{"formula": "pristine TiN(100)", "case": "reaction Mo(NtBu)2(NMe2)2 → Mo(NtBu)2(NMe2)* + NMe2* (Mo(NtBu)2(NMe2)2 = bis(tert-butylimido)bis(dimethylamido)molybdenum), lateral cell area: 1.78 nm²", "xc": "RPBE//r2SCAN+rVV10", "remark": "not checked against measurements", "adsorbed-product state energy with respect to the isolated reactants [eV]": 0.25}
{"formula": "a-InGaZnO4", "case": "O atom (bonded to 2 In and 1 Zn; 3.83 Å from the defect) at interstitial H (charge -1; as a hydroxyl; nearest metals Zn at 2.6 Å, Zn at 2.7 Å, In at 2.7 Å, Ga at 3.1 Å and Ga at 3.3 Å)", "xc": "LAK on r2SCAN geometries", "remark": "such values missed their lab check; a learned potential made the glass; metals trap two of the electrons, and in HSE06 such forms are almost never as stable as charge +1; includes a lasting rearrangement of the glass", "nuclear quadrupole coupling constant C_Q of ¹⁷O [MHz]": 5.26}